Sn2GeGa5 (space group P3m1, No. 156); DFT-r2SCAN; unit cell dimension a 4.118 angstrom; lattice parameter c 13.08 angstrom; density 5.695 g/cm3; mean NN distance 2.614 angstrom
HfNb3O8 (space group Pmmm); SevenNet-l3i5 (machine-learned potential); G_Hill 64.70 GPa; E_VRH 177.1 GPa
ordered MgGe0.5Si0.5N2 (space group P21, No. 4), +1% (010) biaxial strain, out-of-plane dimension fixed; PBE+D3; directionally averaged hole effective mass (harmonic mean) 1.562 m₀
VSSe (space group P3m1); DFT (LDA) (remark: doubtful); magnetic moment per atom 0.00 Bohr magnetons per atom
La2RuAlO6 (space group R-3); SevenNet-l3i5 (machine-learned potential); bulk modulus B 179 GPa
LiBe2Ge2 (space group P4/nmm, No. 129); DFT-PBE (remark: doubtful); electronic DOS in a window of about ±0.2 eV centered on the Fermi energy 0.228 states/eV per atom
Ag2CuSn (space group Pm, No. 6), ε_[010] = -0.8%, uniaxial; DFT-PBE; longest Ag–neighbour distance in the first coordination sphere 3.312 angstrom; ⟨ε⊥⟩ 0.323 %
ordered Mg0.5Cd0.5SnO2 (space group Amm2, No. 38); PBE+D3(BJ) (remark: doubtful: the gap is so narrow that the bands may be crossed or inverted); theoretical Eg^dir 0.805 eV
IrNi3Si4 (space group Pm), +2% biaxial strain in the (100) plane; GFN1-xTB (tight binding) (remark: doubtful: it relaxed to a cell whose proportions differ from the given one's by over 8%); strain energy per atom 4.756 meV atom⁻¹; mean in-plane normal stress in the tension-positive convention 2.331 GPa
ordered Hf0.25Zr0.75O2 (space group Pmm2, No. 25), biaxial ε∥ = +1%, (010) plane; DFT-PBE; longest O–neighbour distance in the first coordination sphere 2.085 angstrom; strain perpendicular to the (010) plane -0.785 %
LaYTa2O8 (space group P2, No. 3); SevenNet-l3i5 (machine-learned potential); bulk modulus B 123 GPa
GeSc4Te7 (space group P-3m1, No. 164), biaxial ε∥ = -1.6%, (0001) plane; HSEsol; theoretical Eg^dir 1.809 eV